First-principles data

1. BeHg3S4 (beryllium mercury sulfide) (space group I-42m, tetragonal), under biaxial strain of +0.5% in the (001) plane: r2SCAN (remark: without LO-TO splitting) top zone-centre optical mode 486 cm⁻¹
2. RbBaSb (rubidium barium antimonide) (space group F-43m, cubic): PET-OMAD-S (machine-learned potential) (remark: without LO-TO splitting) top zone-centre optical mode 95 cm⁻¹
3. Ga1 In1 Se1 Te1 (space group P3m1, trigonal), under biaxial strain of -0.5% in the (0001) plane: MACE-MPA-0+D3(BJ) (machine-learned potential) (remark: without LO-TO splitting) top zone-centre optical mode 245 cm⁻¹
4. MgAlSiN3 (space group P21): r2SCAN (remark: without LO-TO splitting) top zone-centre optical mode 903 cm⁻¹
5. Al1 Au1 S1 Se1 (space group I2_12_12_1, orthorhombic): SG4 (remark: without LO-TO splitting) top zone-centre optical mode 414 cm⁻¹
6. ordered Cd0.5Hg0.5Te (space group I-42d, tetragonal): PET-OMAD-S (machine-learned potential) (remark: without LO-TO splitting) top zone-centre optical mode 150 cm⁻¹
7. ZrGaIn2 (space group I4/mmm): PBEsol (remark: without LO-TO splitting) top zone-centre optical mode 192 cm⁻¹
8. Ti2W (space group I4/mmm), +1.5% biaxial strain in the (001) plane: HISS (remark: without LO-TO splitting) top zone-centre optical mode 317 cm⁻¹